{"formula": "β-phase Si₃N₄(101̄0) functionalized with 4.5 NH₂ nm⁻² and 4.5 NH nm⁻²", "case": "recoil ejection of NH2 from the surface, whole NH₂ group kicked along the outward surface normal, 1 N–Si bond to the surface, group's N atom 0.52 Å below the topmost atom, 1.32 nm² cell, 0 K", "xc": "RPBE on r2SCAN geometries", "remark": "not checked against measurements", "unrelaxed removal energy of neutral NH₂ (all atoms fixed) [eV]": 4.27}
{"formula": "H-passivated Si(100)-2×1 (one H on every dimer atom) after an uptake of 2.5 HCl/nm²", "case": "recoil ejection of SiHCl2 from the surface, whole SiHCl₂ group kicked along the outward surface normal, 1 Si–Si bond to the surface, group's Si atom 1.08 Å below the topmost atom, 1.18 nm² cell, 0 K", "xc": "RPBE on r2SCAN geometries", "remark": "the same calculation in r2SCAN missed its lab check on differences between elements' cohesive energies", "unrelaxed removal energy of neutral SiHCl₂ (all atoms fixed) [eV]": 2.44}
{"formula": "amorphous SiO2 with 4.1 Si-CH3 per nm²", "case": "recoil ejection of O from the surface, O sitting 1.86 Å below the top atom, 2-fold coordinated to substrate Si, kicked straight out along the normal, lateral cell area 1.45 nm², 0 K", "xc": "PBEsol on r2SCAN geometries", "remark": "not checked against measurements; a learned potential made the glass", "neutral O removal energy at frozen geometry [eV]": 9.31}
{"formula": "Cl:Si₀.₅Ge₀.₅(100)-2×1 with one terminal Cl on each of the two atoms of every dimer", "case": "recoil ejection of GeCl from the surface, kick along the outward normal to the group GeCl as a whole, which has 2 Ge-Ge and 1 Ge-Si bonds to the surface and whose Ge lies 2.05 Å below the highest atom, 1.22 nm² cell at 0 K", "xc": "r2SCAN+rVV10 on r2SCAN geometries", "remark": "not checked against measurements", "unrelaxed removal energy of neutral GeCl (all atoms fixed) [eV]": 5.34}
{"formula": "rearranged form of amorphous InGaZnO4 with OH", "case": "recoil ejection of OH from the surface, whole OH group kicked along the outward surface normal, 1 O–Ga bond to the surface, group's O atom 1.33 Å below the topmost atom, 1.16 nm² cell, 0 K", "xc": "HSE06 on r2SCAN geometries", "remark": "not checked against measurements; a learned potential made the glass", "unrelaxed removal energy of neutral OH (all atoms fixed) [eV]": 4.61}